Simulation summary

Cl_O in amorphous In-Ga-Zn-O (In:Ga:Zn = 4:2:3) was studied in DD-PBE0 (remark: a learned potential made the glass; not checked against measurements), where its σ(ΔE_rxn) over sites for filling V_O from ½Cl2 (q = +2 → +1, E_F = E_C) equals 0.52 eV.